Calculated properties

* orthorhombic Au2BiCu2Sn in #42: r²SCAN near-Fermi-level density of states (DOS, window half-width ≈ 0.4 eV) 0.326 states/eV per atom
* monoclinic GaSr2Te4 in #11: HSE06 near-Fermi-level density of states (DOS, window half-width ≈ 0.4 eV) 0.049 states/eV per atom
* Co7Mo6 mu phase, at a pressure of 3 GPa: N12 near-Fermi-level density of states (DOS, window half-width ≈ 0.4 eV) 1.222 states/eV per atom, spin polarization around the Fermi energy -4.51 %, maximum local spin moment 0.813 Bohr magnetons
* monoclinic Hf4In5Zn2 in #10: LDA near-Fermi-level density of states (DOS, window half-width ≈ 0.4 eV) 0.438 states/eV per atom
* orthorhombic PbSi5 in #42, at a pressure of 1 GPa: r²SCAN near-Fermi-level density of states (DOS, window half-width ≈ 0.4 eV) 0.091 states/eV per atom
* triclinic Ag3AuSb4Te4 in #1, Cm ordering: HSE06 near-Fermi-level density of states (DOS, window half-width ≈ 0.4 eV) 0.230 states/eV per atom
* orthorhombic LaPdZn in #62, +2% axial strain along [001] at fixed cross-section: r²SCAN near-Fermi-level density of states (DOS, window half-width ≈ 0.4 eV) 0.628 states/eV per atom, total energy per atom referenced to zero strain 2.647 meV atom⁻¹, axial stress under uniaxial loading (tensile positive) 1.986 GPa
* tetragonal FePTa4 in #124, +2.4% equibiaxial strain in (001), other strain components zero: SOGGA near-Fermi-level density of states (DOS, window half-width ≈ 0.4 eV) 0.863 states/eV per atom
* tetragonal Au2Cr in #139, uniaxially strained by -1.2% along [001]: LDA (VWN) near-Fermi-level density of states (DOS, window half-width ≈ 0.4 eV) 0.728 states/eV per atom, maximum local spin moment 3.261 Bohr magnetons
* rhombohedral Co6Nb7 in #166, at a pressure of 4 GPa: PBEsol near-Fermi-level density of states (DOS, window half-width ≈ 0.4 eV) 1.046 states/eV per atom
* hexagonal Cu2LuScSi2 in #187: r²SCAN near-Fermi-level density of states (DOS, window half-width ≈ 0.4 eV) 0.356 states/eV per atom
* orthorhombic Hf2Ir6Sc3Ta in #65: r2SCAN+rVV10 near-Fermi-level density of states (DOS, window half-width ≈ 0.4 eV) 0.590 states/eV per atom
* monoclinic SSc5Se4Si in #12, -3% equibiaxial strain in (001), other strain components zero: LDA near-Fermi-level density of states (DOS, window half-width ≈ 0.4 eV) 0.233 states/eV per atom
* HfTi3Se8 in C2/m: revTPSS near-Fermi-level density of states (DOS, window half-width ≈ 0.4 eV) 0.257 states/eV per atom
* tetragonal ordered Ta1.5Nb0.5Mo in #139, -0.5% (001) biaxial strain: PBEsol near-Fermi-level density of states (DOS, window half-width ≈ 0.4 eV) 0.970 states/eV per atom, total energy per atom referenced to zero strain 0.877 meV atom⁻¹, mean in-plane stress (negative in compression) -1.658 GPa
* monoclinic Al7Nb2Ni2Ta in #8, at a pressure of 16 GPa: HSE06 near-Fermi-level density of states (DOS, window half-width ≈ 0.4 eV) 0.346 states/eV per atom
* monoclinic Bi3Fe2O9Sc in #12: r²SCAN near-Fermi-level density of states (DOS, window half-width ≈ 0.4 eV) 0.335 states/eV per atom, spin polarization around the Fermi energy -39.37 %, maximum local spin moment 3.462 Bohr magnetons
* monoclinic Ir8Ni3 in #12, at a pressure of 7.5 GPa: PBEsol near-Fermi-level density of states (DOS, window half-width ≈ 0.4 eV) 1.141 states/eV per atom
* trigonal HfMo3Se2Te6 in #156, uniaxially strained by +2.4% along [0001]: r2SCAN+rVV10 near-Fermi-level density of states (DOS, window half-width ≈ 0.4 eV) 0.215 states/eV per atom
* rhombohedral Mg2Pd9Sc in #166, at a pressure of 4 GPa: SOGGA11 near-Fermi-level density of states (DOS, window half-width ≈ 0.4 eV) 0.628 states/eV per atom
* monoclinic ordered Al3Te3.5Se0.5 in #6, at a pressure of 1.5 GPa: BEEF-vdW (remark: doubtful: the average over energy may be far from the value at the Fermi level itself, and can even change the other way) near-Fermi-level density of states (DOS, window half-width ≈ 0.4 eV) 0.199 states/eV per atom
* PuB12 in Fm-3m, +3% uniaxial strain along [001]: HSE06 near-Fermi-level density of states (DOS, window half-width ≈ 0.4 eV) 0.106 states/eV per atom, spin polarization around the Fermi energy 16.27 %, maximum local spin moment 4.305 Bohr magnetons
* monoclinic Si4Ta3V2 in #14: r2SCAN+SOC near-Fermi-level density of states (DOS, window half-width ≈ 0.4 eV) 0.593 states/eV per atom
* AuBi2F8 in C2/m: PBEsol near-Fermi-level density of states (DOS, window half-width ≈ 0.4 eV) 0.095 states/eV per atom